Formula	Symmetry	Case	Theory	Resistivity ρ at 300 K [μΩ cm]
La₂GeSi	#38	-	DFT (PBEsol)	48.3
Ti₂NSb	#194	-	DFT (r2SCAN)	20.1
Hf₂GeN	#194	at the lattice parameters of Ti₂GeN	DFT (PBEsol)	9.9
Zn₂Mg₂La	#12	-	DFT (PBEsol)	34.5